RhSi [Pnma], free-standing 0.31 nm thick (010) film, 2 atomic layers, 300 K, current along [001]; RPBE on rescaled r2SCAN geometries (remark: not checked against measurements; very sensitive to the Fermi level); conductance per unit width in the ballistic limit 1.90 G₀/nm; area-normalized ballistic conductance 0.472 ×10¹⁵ S/m²; specific ballistic conductance (G/A) divided by its bulk value 2.08; conductivity relative to bulk at the same constant relaxation time 2.10
NbAs (niobium monoarsenide) [I41md, No. 109], free-standing 1.18 nm thick (001) film, asymmetric slab of 8 atomic layers, ordered H adlayer (8.3 atoms/nm²) on the Nb-terminated top surface, 300 K, transport along the higher-conductivity in-plane <100> direction; RPBE on rescaled r2SCAN geometries (remark: not checked against measurements; functionals differ widely on its moments); width-normalized ballistic conductance at ΔEF = -0.2 eV 7.27 G₀/nm; width-normalized ballistic conductance at ΔEF = -0.1 eV 8.55 G₀/nm; width-normalized ballistic conductance at ΔEF = +0.1 eV 5.22 G₀/nm; width-normalized ballistic conductance at ΔEF = +0.2 eV 2.86 G₀/nm